First-principles data

1. orthorhombic ZrSi (space group Cmcm, no. 63), point defect Zrᵢ: r2SCAN meta-GGA (remark: not checked against measurements; its lowest form is Zr on Si's site plus Si interstitial; a lower path may exist) activation volume of migration along the c axis -3.1 Å3, ν* (Vineyard), ∥ c 17 THz, modulus of the saddle-point imaginary phonon frequency for c-axis migration 3.1 THz